Calculated properties

Measurements on MgTiO3 (geikielite (hexagonal), R-3) find a refractive index of 2.19 (mean index). According to HSE06+BSE, LiNbO3-type magnesium titanium trioxide has a binding energy of the first direct exciton of 0.913 eV, an energy of the first bright exciton of 4.510 eV, a lowest photon energy hν with α ≥ 10 μm⁻¹ of 4.423 eV, a reflectance (589 nm) of 15.46 % and an optical constant n at 589 nm of 2.296.
According to HSE06+BSE, YbAsO4 (space group I41/amd) has a binding energy of the first direct exciton of 0.836 eV and a n_BSE(589 nm) of 1.924.
At the G0W0+BSE level, alpha-rubidium azide shows a binding energy of the first direct exciton of 3.123 eV, an energy of the first bright exciton of 6.415 eV and a n_BSE(589 nm) of 1.603.
According to HSE06+BSE, LuScB₂O₆ (space group No. 148) (remark: doubtful) has a binding energy of the first direct exciton of 0.976 eV, an energy of the first bright exciton of 5.634 eV and a n_BSE(589 nm) of 1.916.
According to HSE06+BSE, ScAl₃N₄ (space group No. 215) has a binding energy of the first direct exciton of 0.515 eV and a n_BSE(589 nm) of 2.363.
According to HSE06+BSE, CdTa2O6 (space group C2/m) has a binding energy of the first direct exciton of 0.592 eV and a n_BSE(589 nm) of 2.145.
At the HSE06+BSE level, the (101) surface of NaAlH4 (space group I41/a) (4.5 Å film) shows a binding energy of the first direct exciton of 2.173 eV and an energy of the first bright exciton of 4.023 eV.
At the HSE06+BSE level, LiCr₂IO₆ (space group No. 146) shows a binding energy of the first direct exciton of 1.333 eV and an energy of the first bright exciton of 2.187 eV.
According to HSE06+BSE, the (101̄0) surface plane of Pb₂CdSe₃ (space group No. 164) (thickness t = 3.6 Å) has a binding energy of the first direct exciton of 0.695 eV and an energy of the first bright exciton of 0.978 eV.
According to HSE06+BSE, Au₂AsPO₈ (space group No. 81) has a binding energy of the first direct exciton of 1.583 eV and an energy of the first bright exciton of 2.077 eV.
According to HSE06+BSE, the (1 1 0) surface plane of rock-salt strontium monosulfide (thickness t = 4.2 Å) has a binding energy of the first direct exciton of 1.395 eV and an energy of the first bright exciton of 2.169 eV.
According to HSE06+BSE, CsLiSeO₄ (space group No. 216) has a binding energy of the first direct exciton of 2.443 eV and a n_BSE(589 nm) of 1.631.
According to HSE06+BSE, the (100) surface of LiInS2 (space group Pna21) (3.4 Å film) has a binding energy of the first direct exciton of 1.848 eV and an energy of the first bright exciton of 1.725 eV.